Computed values

DFT-r2SCAN run on amorphous InGaZnO4, O atom (bonded to 3 In and 1 Zn; 3.90 Å from the defect) at an O vacancy holding two H (charge 0; as two H on metals; the missing O was bonded to 1 Ga and 2 Zn; nearest metals Zn at 1.5 Å, Zn at 2.7 Å, Zn at 2.8 Å, Zn at 3.5 Å and Ga at 3.5 Å) (remark: such values missed their lab check; a learned potential made the glass; the structure isn't a minimum in HSE06; includes a lasting rearrangement of the glass) finished: quadrupole coupling C_Q of ¹⁷O = 2.09 MHz, field-gradient asymmetry η = 0.23